Calculations on the strontium tungsten oxide Sr3WO6 in R-3 with r2SCAN yield a Sr c-axis RMS displacement at 298 K of 0.088 Å, an rms displacement of Sr perpendicular to c at 298 K of 0.081 Å, a W c-axis RMS displacement at 298 K of 0.069 Å, an rms displacement of W perpendicular to c at 298 K of 0.067 Å, an O c-axis RMS displacement at 298 K of 0.094 Å and an rms displacement of O perpendicular to c at 298 K of 0.089 Å.
Calculations on the yttrium vanadium sulfide YVS3 in Pnma (at 600 K) with r2SCAN yield a heat-carrier mean free path (median) of 8.8 nm, a median heat-carrier speed of 2.7 km s⁻¹ and a median lifetime of heat-carrying phonons of 3.3 ps.